We ran DD-PBE0 on HSE06 geometries on Zr on Al's site next to Zr on Al's site in wurtzite AlN (space group P63mc) (charge +1, spin 1/2, about Cs symmetry, nucleus: Al with 4 N at 1.88 to 1.89 Å, 3.19 Å from the atom with the most spin, mean of 2 alike) and found that its ²⁷Al quadrupolar coupling constant is 2.52 MHz and its N↑ − N↓ in the atom's Voronoi cell is 0.003 electrons.

We ran HSE06 on Zn_Al-Zr_Al in α-Al2O3 (charge +1, spin 1/2, about C1 symmetry, nucleus: Al with 6 O at 1.85 to 1.96 Å, 1.93 Å from the atom with the most spin) and found that its ²⁷Al quadrupolar coupling constant is 4.06 MHz, its quadrupolar asymmetry parameter ηQ is 0.75, its N↑ − N↓ in the atom's Voronoi cell is -0.005 electrons, its l = 0 projected spin population in the atom's PAW sphere is -0.002 electrons, its l = 1 component of the spin population in the atom's PAW sphere is -0.003 electrons and its d-orbital spin population in the atom's PAW sphere is -0.001 electrons.